Crystal	Space group	Case	Method	Remark	Isotropic ⁶⁹Ga hyperfine coupling a [MHz]	Axial ⁶⁹Ga hyperfine coupling b (A∥ = a + 2b) [MHz]
beta-Ga2O3	-	Be replacing Ga (BeGa), charge 0, spin 1/2, on the Ga site with 4 O at a mean 1.84 Å, about Cs symmetry, nucleus: Ga with 6 O at 1.94 to 2.09 Å, 4.19 Å from the atom with the most spin, mean of 2 alike	DFT-HSE06	the isotropic part lacks core polarization	-3.09	0.22
wurtzite GaN	P63mc	Li on Ga's site next to S on N's site, charge 0, spin 1/2, about Cs symmetry, nucleus: Ga with 4 N at 1.93 to 1.94 Å, 1.94 Å from the atom with the most spin, mean of 2 alike	DD-PBE0 on HSE06 geometries	the isotropic part lacks core polarization	-97.1	0.94